β-Si3N4 was studied in GFN1-xTB (tight binding), where its theoretical VBM–CBM gap equals 4.86 eV. As measured, Si3N4 (amorphous) has a band gap of 5.0 eV (approximate value).

Within LDA, Sr2SnNbO6 [P4/mmm, tetragonal] is found to have a V/N of 13.0 Å^3/atom.

LaAgO2 [R-3m, rhombohedral] was studied in HSE06@PBE, where its theoretical VBM–CBM gap equals 4.26 eV.

MgZnS2 [Cm, monoclinic] (+2.4% (001) biaxial strain) was studied in r²SCAN, where its theoretical smallest direct gap equals 3.147 eV.

Within AM05, Na4SSe [P4/mmm, tetragonal] (-1% (001) biaxial strain) is found to have a theoretical smallest direct gap of 2.333 eV.

Al2YScO6 [P3m1, trigonal] was studied in GGA-PBE, where its me* equals 0.43 m_0.

MnFe3 [C2/m, monoclinic] was studied in GGA-PBE, where its length of lattice vector a equals 4.377 Å, its lattice parameter b equals 2.451 Å, its cell parameter along the c axis equals 8.206 Å, its density equals 8.470 g/cm³, its mean NN distance equals 2.430 Å and its lattice angle β of the conventional cell equals 97.79 deg.

Be3MnCoZn3 [P-4m2, tetragonal] (+4.5% shear, axes [110] and [001]) was studied in GGA-PBE, where its N(E) within ~0.2 eV of EF equals 0.502 states/eV per atom, its spin polarization ratio near the Fermi energy equals 8.87 % and its maximum atom-resolved spin moment equals 2.011 Bohr magnetons.

GaAlAs2 [P3m1, trigonal] (+3.6% biaxial (0001) strain at constant perpendicular cell length) was studied in r²SCAN, where its mean NN distance equals 2.493 Å, its minimum first-shell coordination distance d_min of As equals 2.491 Å and its maximum distance from As to its first-shell neighbors equals 2.526 Å.

Within LDA, Ni4N [Pm-3m, cubic] is found to have a N(E) within ~0.2 eV of EF of 1.537 states/eV per atom, a spin polarization ratio near the Fermi energy of -36.83 % and a maximum atom-resolved spin moment of 0.597 Bohr magnetons.

Within PBE+D3(BJ), Sc2As2Te3 [R-3m, rhombohedral] is found to have a N(E) within ~0.2 eV of EF of 1.065 states/eV per atom.

Within r²SCAN, Pb6S5Se [C2/m, monoclinic] (+3% (001) biaxial strain) is found to have a maximum distance from Pb to its first-shell neighbors of 3.147 Å and a strain along the (001) plane normal of -2.554 %.

PtS2 [P-3m1, trigonal] (+2% biaxial (0001) strain at constant perpendicular cell length) was studied in LDA, where its lowest zone-center optical phonon frequency (negative if imaginary) equals 284.2 cm⁻¹.

Within r²SCAN, Nb3MoO6 [R3, rhombohedral] (+0.5% (0001) biaxial strain) is found to have a length of lattice vector a of 4.907 Å, a cell parameter along the c axis of 16.36 Å, a density of 6.874 g/cm³, a mean NN distance of 2.093 Å, a minimum first-shell coordination distance d_min of O of 2.087 Å and a maximum distance from O to its first-shell neighbors of 2.167 Å.

Within PBE0, InTaS2Se2 [Pm, monoclinic] (-0.5% (100) biaxial strain) is found to have a theoretical smallest direct gap of 1.361 eV.

CsKMgS2 [P-4m2, tetragonal] was studied in GGA-PBEsol, where its total (electronic + ionic) dielectric constant equals 9.1.